Formula & Symmetry & Functional & Magnetization M [μ_B/atom] \\
\hline
cadmium silicon phosphide (CdSiP$_2$) & #33 & DFT (r2SCAN) & 0.0 \\